{"compound": "ordered SnSe₁.₂₅Te₀.₇₅", "space_group": "P3m1", "system": "same cell size and shape as W₄Se₅Te₃", "method": "r²SCAN", "calculated bandgap energy [eV]": 0.00}
{"compound": "ZnAu2Ga", "space_group": "P63/mmc", "method": "r²SCAN", "density of electronic states g(E) within roughly 0.2 eV on either side of the Fermi level [states/eV per atom]": 0.183}
{"compound": "ordered SnTe₀.₁₂₅Se₀.₈₇₅", "space_group": "Cm", "method": "HSE06", "calculated E_g^dir [eV]": 1.349}
{"compound": "PdGa", "space_group": "Pm-3m", "method": "rev-vdW-DF2", "density of electronic states g(E) within roughly 0.2 eV on either side of the Fermi level [states/eV per atom]": 0.325, "⟨v_F⟩ [10⁵ m/s]": 8.975}
{"compound": "Al₃PtIrMo₃", "space_group": "P3", "system": "ordered, space group P3, 58% unlike pairs", "method": "PBEsol", "mean atomic volume [Å3/atom]": 14.9}
{"compound": "ScK₂H₅", "space_group": "P4/mmm", "method": "HSE06+BSE", "lowest direct exciton binding energy [eV]": 1.894, "excitation energy of the lowest-lying bright excitonic state [eV]": 1.934}
{"compound": "AlSc₂BN₄", "space_group": "P-6m2", "method": "RPA@r²SCAN", "formation energy per atom [eV per atom]": -0.81}
{"compound": "GaRb₆BAs₄", "space_group": "C2", "system": "same cell size and shape as Cs₆GaBAs₄", "method": "PBEsol", "hole eff. mass (directional harmonic avg.) [m₀]": 1.757}